[r2SCAN] Cu12Zn3Sn (space group P4/mmm), at 4 GPa: volume change = -2.598 %
[r²SCAN+D3(BJ)] C28H24N2O4S4 (space group P-1), at 1 GPa (remark: doubtful: two programs disagree under rVV10): volume change = -6.040 %